Calculated properties

Within PBEsol, a neutral aluminum-on-silicon antisite defect (Al(Si)) in Ti5AlSiC3 in R3m (40-site supercell) is found to have a density of electronic states g(E) within roughly 0.4 eV on either side of the Fermi level of 0.328 states/eV per atom.

Gold-site zinc (Zn(Au)) in Cd2AuAg in Fm-3m (doped with 12.5% zinc) was studied in LDA, where its density of electronic states g(E) within roughly 0.4 eV on either side of the Fermi level equals 0.250 states/eV per atom.

HfZr3C2N2 in Cm was studied in SCAN, where its density of electronic states g(E) within roughly 0.4 eV on either side of the Fermi level equals 0.234 states/eV per atom.

Sulfur-site chlorine (Cl(S)) (site 1 of 4) in TaMo3S8 in P-6m2 (1/24 substitution) was studied in PBE+D3(BJ) (remark: doubtful), where its density of electronic states g(E) within roughly 0.4 eV on either side of the Fermi level equals 0.137 states/eV per atom.

ZrW2 in I41/amd (under -2.4% of biaxial strain in the (001) plane) was studied in LAK, where its density of electronic states g(E) within roughly 0.4 eV on either side of the Fermi level equals 0.413 states/eV per atom.

Within LDA, Ti2CN in I41/amd is found to have a density of electronic states g(E) within roughly 0.4 eV on either side of the Fermi level of 0.315 states/eV per atom.

L12 TiPd3 in Pm-3m was studied in PBE, where its density of electronic states g(E) within roughly 0.4 eV on either side of the Fermi level equals 0.373 states/eV per atom.

Within PBE, a neutral native tantalum interstitial (Ta(i)) in MoTaS4 in P-6m2 (24-site supercell) (remark: doubtful: the average over energy may be far from the value at the Fermi level itself, and can even change the other way) is found to have a density of electronic states g(E) within roughly 0.4 eV on either side of the Fermi level of 0.280 states/eV per atom.

A sheet of NbWTe2S2 was studied in PW91 (remark: doubtful), where its density of electronic states g(E) within roughly 0.4 eV on either side of the Fermi level equals 0.517 states/eV per atom.

Within LAK, a neutral N-on-C antisite in Nb3MoCN2 in I4mm (35-atom cell) is found to have a density of electronic states g(E) within roughly 0.4 eV on either side of the Fermi level of 0.418 states/eV per atom.

TeSe7 in Pm-3m was studied in PBE, where its density of electronic states g(E) within roughly 0.4 eV on either side of the Fermi level equals 0.524 states/eV per atom.

NiFe in Fmmm was studied in PBEsol, where its density of electronic states g(E) within roughly 0.4 eV on either side of the Fermi level equals 1.002 states/eV per atom, its spin polarization around the Fermi energy equals -31.68 % and its largest single-site spin moment (m_max) equals 2.587 μ_B. In the lab, Fe0.5Ni0.5 (alloy, Fm-3m) shows an ordered moment of 2.54 μB (single crystal, for Fe, 300 K, disordered, neutron scattering).